Calculations on a free-standing (111) slab of polar orthorhombic (Pca21) ZrO$_2$ with 5 cation layers (polar axis c, with 1 × (O²⁻ added on the positive face and O²⁻ taken off on the negative face) per 46 Å² cell) with r2SCAN+rVV10 (remark: not checked against measurements; includes the effect of the field from its faces' net charge) yield a slab energy in excess of the bulk crystal divided by the total area of both surfaces of 1.554 J m⁻², a total energy relative to the bulk m-phase (P21/c) of 478.7 meV per cation and a formation energy per surface charge pair, referenced to the bare film (negative values are favorable) of -0.197 eV.

Calculations on a free-standing (111) film of 3 cation layers cut from polar orthorhombic (Pca21) HfO2 (polar axis c, bare) with one-shot HSE06 on r2SCAN+rVV10 orbitals and geometries (remark: not checked against measurements; includes the effect of the field from its faces' net charge) yield a slab energy in excess of the bulk crystal divided by the total area of both surfaces of 1.290 J m⁻² and a total energy relative to the bulk m-phase (P21/c) of 674.5 meV per cation.

With r2SCAN+rVV10, we obtain for a free-standing (011) slab of polar orthorhombic (Pca21) Hf$_{0.5}$Zr$_{0.5}$O$_2$ with 8 cation layers (polar axis c, Hf and Zr in alternate planes, at +1.5% biaxial strain, bare, faces named by its polarization as cut) (remark: not checked against measurements; the film left that phase as it relaxed, and what it became depends on the search) a surface excess energy per unit area, averaged over both sides and referenced to the equally strained crystal of 1.692 J m⁻², a relative energy (unstrained monoclinic P21/c bulk taken as zero) of 565.6 meV per cation and a vacuum level difference between the polar faces (positive minus negative) of 0.01 eV.